Computed values

gas-phase reaction Si(allyl)F3 → SiF3 + allyl | a collision-limit estimate on ωB97M(2)//PBE0-D3(BJ) (remark: not checked against measurements) | log10 of an upper bound on the high-pressure rate constant in s⁻¹ (200 °C): -20.6 | log10 of an upper bound on the high-pressure rate constant in s⁻¹ (300 °C): -13.7 | log10 of an upper bound on the high-pressure rate constant in s⁻¹ (400 °C): -8.9
gas-phase reaction GaCl2Br → GaClBr + Cl | a collision-limit estimate on ωB97M-V//PBE0-D3(BJ) (remark: not checked against measurements) | log10 of an upper bound on the high-pressure rate constant in s⁻¹ (200 °C): -26.5 | log10 of an upper bound on the high-pressure rate constant in s⁻¹ (300 °C): -18.9 | log10 of an upper bound on the high-pressure rate constant in s⁻¹ (400 °C): -13.6
gas-phase reaction [GaH2(NEtMe)]2 → 2 GaH2(NEtMe) | a collision-limit estimate on ωB97M-V//PBE0-D3(BJ) (remark: not checked against measurements) | log10 of an upper bound on the high-pressure rate constant in s⁻¹ (200 °C): -0.2 | log10 of an upper bound on the high-pressure rate constant in s⁻¹ (300 °C): 3.5 | log10 of an upper bound on the high-pressure rate constant in s⁻¹ (400 °C): 6.0
gas-phase reaction WCl5(OH) → WCl5 + OH | a collision-limit estimate on r²SCAN-D4//PBE0-D3(BJ) (remark: not checked against measurements; spin-orbit coupling is treated only roughly) | log10 of an upper bound on the high-pressure rate constant in s⁻¹ (200 °C): -15.5 | log10 of an upper bound on the high-pressure rate constant in s⁻¹ (300 °C): -9.7 | log10 of an upper bound on the high-pressure rate constant in s⁻¹ (400 °C): -5.7